{"compound": "CdSnMg2Te4", "space_group": "I-4, no. 82", "method": "HSE06", "strong-absorption edge at α = 10 × 10⁴ cm⁻¹ [eV]": 2.071, "reflectivity R(λ = 589 nm) [%]": 36.19, "n(589 nm)": 3.908, "k (589 nm)": 0.638, "n(193 nm)": 1.449, "k (193 nm)": 2.208}